DFT results

Within DFT (r2SCAN), MgAl2SiN4 in Pmn21 is found to have a volume of 10.5 Å³/atom.
Ba6N in Pnma was studied in r²SCAN+D3, where its volume equals 51.6 Å³/atom.